Crystal & Space group & System & Functional & Mean distance to the nearest neighbour [Å] & Distance between the film's outermost nuclei [Å] & Shortest distance between two atoms [Å] \\
\hline
Al2InSb3 & #156 & (11-20)-oriented surface, thickness t = 9.0 Å & DFT-PBE & 2.714 & 7.748 & 2.674 \\
rhombohedral bismuth & - & (0001)-oriented surface, thickness t = 3.9 Å & DFT-PBEsol & 3.073 & 1.619 & 3.073 \\